Calculated properties

* Ge(NMe2)4 adsorbed on bare Cu(111), associative (non-dissociative) adsorption at 1.14 nm⁻²: rev-vdW-DF2 shortest interfacial N-Cu bond, adsorbate N to substrate Cu 2.37 angstrom